Calculated properties

1. rhombohedral ordered AlP₀.₅As₀.₂₅Sb₀.₂₅(112̄0) surface (R3m, No. 160), t_film = 6.1 Å: r2SCAN CBM depth below vacuum 4.98 eV
2. orthorhombic SnTiZr₂N₄Cl₄ (Fmm2, No. 42), substitutional antimony impurity at the zirconium site (SbZr), substituted fraction x = 1/6: vdW-DF-C09 (remark: doubtful) net spin magnetization integrated over the cell 0.199 Bohr magnetons, maximum spin magnetic moment on a single atom 0.039 Bohr magnetons